Calculated properties

MgMn₆Sn₆ (space group P6/mmm), silicon on the tin site (Si_Sn) (site 1 of 3), 16.7% Si | AM05 | D(E) averaged from about 0.4 eV below to about 0.4 eV above EF 0.669 states/eV per atom | spin polarisation of the electronic states near the Fermi level -20.44 % | highest spin magnetic moment among all atomic sites 2.158 Bohr magnetons
Ca₂MnPd₉ (space group P4/mmm) | DFT-PBEsol | D(E) averaged from about 0.4 eV below to about 0.4 eV above EF 0.824 states/eV per atom | spin polarisation of the electronic states near the Fermi level -0.24 % | highest spin magnetic moment among all atomic sites 3.865 Bohr magnetons
Y₅Ge₃ (space group Fmmm), zinc on the germanium site (Zn_Ge) (9-fold site), 1 in 12 | r²SCAN+rVV10 | D(E) averaged from about 0.4 eV below to about 0.4 eV above EF 0.866 states/eV per atom
Sc3SbSe2 (space group C2/c) | mBEEF (remark: doubtful: the cell isn't fully relaxed) | D(E) averaged from about 0.4 eV below to about 0.4 eV above EF 0.564 states/eV per atom
Ta₄Pt₅Zn (space group P4/mmm), palladium on the platinum site (Pd_Pt) (site 1 of 3), 4% Pd | DFT-PBEsol | D(E) averaged from about 0.4 eV below to about 0.4 eV above EF 0.523 states/eV per atom
Zr₃CuAl₃Ge₂ (space group P6̄2m), gallium on the germanium site (Ga_Ge), 1 in 6 | DFT-HSE06 | D(E) averaged from about 0.4 eV below to about 0.4 eV above EF 0.260 states/eV per atom
Ru₂GaB (space group C2/c), copper on the ruthenium site (Cu_Ru), 1 in 12 | DFT-HSE06 | D(E) averaged from about 0.4 eV below to about 0.4 eV above EF 0.257 states/eV per atom
Ti₁₁SbAl₄C₈ (space group P6̄m2), middle pair | r²SCAN+SOC | D(E) averaged from about 0.4 eV below to about 0.4 eV above EF 0.338 states/eV per atom
GeSbTe₃, phosphorus on the antimony site (P_Sb) in a sheet, 1 in 8 | vdW-DF-cx | D(E) averaged from about 0.4 eV below to about 0.4 eV above EF 0.507 states/eV per atom
UNi₄Zn (space group F4̄3m), indium on the zinc site (In_Zn), 1 in 4 | PBEsol+SOC | D(E) averaged from about 0.4 eV below to about 0.4 eV above EF 1.297 states/eV per atom
YAu₅ (space group F4̄3m), nickel on the gold site (Ni_Au) (6-fold site), 20% Ni | DFT-PBEsol | D(E) averaged from about 0.4 eV below to about 0.4 eV above EF 0.494 states/eV per atom
Pd₃Sn (space group I4/mmm) | DFT-PBEsol | D(E) averaged from about 0.4 eV below to about 0.4 eV above EF 0.394 states/eV per atom
ScPd₂Cu (space group P4/mmm) | HSE12s | D(E) averaged from about 0.4 eV below to about 0.4 eV above EF 0.273 states/eV per atom
W₂Ir₃Zn (space group P4/mmm), neutral iridium vacancy defect (Vac_Ir) (next to 4 Ir, 4 W and 4 Zn), 24-atom cell | optPBE-vdW | D(E) averaged from about 0.4 eV below to about 0.4 eV above EF 0.522 states/eV per atom
Rb2Mo3As3 (space group P-6m2), neutral Mo-on-As antisite (site 1 of 2), 32-atom cell | DFT-PBEsol | D(E) averaged from about 0.4 eV below to about 0.4 eV above EF 0.432 states/eV per atom
boron carbide (B₁₃C₂) | DFT-r2SCAN | D(E) averaged from about 0.4 eV below to about 0.4 eV above EF 0.209 states/eV per atom
Ag₉Ge₂O₈I (space group C2/m), nitrogen on the oxygen site (N_O) (site 3 of 3), 1 in 16 | DFT-r2SCAN | D(E) averaged from about 0.4 eV below to about 0.4 eV above EF 0.256 states/eV per atom
Rh₂Sb (space group Pnma), neutral antimony vacancy defect (Vac_Sb), 24-atom cell | DFT-HSE06 | D(E) averaged from about 0.4 eV below to about 0.4 eV above EF 0.565 states/eV per atom
YPtAuIn (space group F-43m), neutral Y-on-Pt antisite, 32-atom cell | DFT-r2SCAN | D(E) averaged from about 0.4 eV below to about 0.4 eV above EF 0.460 states/eV per atom
Co5Pd3 (space group I4/mmm), neutral Co vacancy (next to 8 Co and 4 Pd), 32-atom cell | DFT-r2SCAN | D(E) averaged from about 0.4 eV below to about 0.4 eV above EF 0.836 states/eV per atom | spin polarisation of the electronic states near the Fermi level -68.59 % | net spin magnetization integrated over the cell 42.35 Bohr magnetons | highest spin magnetic moment among all atomic sites 2.186 Bohr magnetons
YCuSi (space group Pmmm), germanium on the silicon site (Ge_Si), 1 in 8 | DFT-r2SCAN | D(E) averaged from about 0.4 eV below to about 0.4 eV above EF 0.448 states/eV per atom
LuScNiGa (space group I4/mmm) | DFT (LDA) | D(E) averaged from about 0.4 eV below to about 0.4 eV above EF 0.625 states/eV per atom
Y₇Pt₂Se₂ (space group Imm2) | DFT-HSE06 | D(E) averaged from about 0.4 eV below to about 0.4 eV above EF 0.585 states/eV per atom
Pd₇Cu₂ (space group C2/m) | DFT-PBEsol | D(E) averaged from about 0.4 eV below to about 0.4 eV above EF 1.288 states/eV per atom | Voigt–Reuss–Hill shear modulus 59.57 GPa | E_Hill 162.3 GPa | Poisson's ratio (Voigt–Reuss–Hill average) 0.362 | polycrystalline longitudinal elastic wave velocity vl 4.881 km/s | shear sound speed (polycrystalline) 2.268 km/s